DFT results

Crystal; Space group; System; Theory; Remark; Result
Ti5NbN6; C2/m, no. 12; (100) facet, 4.5 Å thick film; PET-OMAD-S (machine-learned potential); -; γ_surf 2.95 J/m^2
Fe7Co5NiPt; Amm2, no. 38; -; optB88-vdW; doubtful: it includes the strain energy of another functional's geometry; formation energy per atom 0.00 eV per atom